Simulation summary

DFT (PBEsol) run on zinc-blende Ge0.5Si0.5 [F-43m, #216], O interstitial, ordered model, neutral (remark: from a small supercell, whose images affect the defect strongly; rough, as an atom is too loosely held to be harmonic) finished: stretching force constant between O and Si (the nearest Si) = 26.5 eV/Å², stretching force constant between O and Ge (the nearest Ge) = 16.6 eV/Å², stretching force constant between O and Ge (the 2nd nearest Ge) = 1.4 eV/Å², stretching force constant between O and Si (the 2nd nearest Si) = 0.9 eV/Å², stretching force constant between O and Si (the 3rd nearest Si) = 0.9 eV/Å²
optB88-vdW//rev-vdW-DF2 run on loss of one H atom from adsorbed HCO to the Mo(111) surface, leaving CO* and H* (remark: the same calculation in rev-vdW-DF2 missed its lab check) finished: activation barrier from the adsorbed reactant = 0.15 eV
rev-vdW-DF2 run on hydroxylated m-HfO2(-111) surface (OH coverage: 2.3 nm⁻² terminal, 2.3 nm⁻² bridging), band of the O-H stretch of weakly hydrogen-bonded OH bonded to Hf (the lower in wavenumber of 2 such; one mode per cell) at the reacting site after the step O-H* + HfI4 → O-HfI3* + HI, 1.3 nm² cell (remark: not checked against measurements; the product may have lower forms) finished: infrared intensity (per cell, field normal to the surface) = 28 km/mol
ωB97M-V//ωB97X-D3(BJ) run on gaseous 4-NCC6H4NH2, name: 4-aminobenzonitrile (remark: not checked against measurements; more diffuse functions might bind the anion more; the ion is at best metastable) finished: anion vertical detachment energy = 0.17 eV
ωB97M-V//ωB97X-D3(BJ) run on gas-phase ion-pair dissociation e⁻ + PbCl3 → PbCl2⁺ + Cl⁻ + e⁻ (remark: not checked against measurements) finished: thermochemical threshold energy at 0 K = 7.48 eV
ωB97M-V//PBE0-D3(BJ) run on gas-phase reaction Fe(iPr-amd)2 + H2O → Fe(OH)(iPr-amd) + HiPr-amd, iPr-amd: N,N'-diisopropylacetamidinato (remark: not checked against measurements) finished: reaction enthalpy at 298 K = 45.6 kJ/mol, Gibbs energy of reaction at 298 K and 1 bar = 26 kJ/mol, Gibbs energy of reaction at 500 K and 1 bar = 10 kJ/mol, Gibbs energy of reaction at 700 K and 1 bar = -6 kJ/mol
ωB97M-V//ωB97X-D3(BJ) run on gaseous CF3CF2CF2CF2CF2 (remark: not checked against measurements) finished: adiabatic ionization energy = 8.77 eV
PBE0-D3(BJ)//ωB97X-D3(BJ) run on gas-phase dissociative ionization e⁻ + Mg(NH2)(NEtMe) → Mg(NEtMe)⁺ (rearranged) + NH2 + 2 e⁻ (remark: not checked against measurements) finished: thermochemical threshold energy at 0 K = 10.09 eV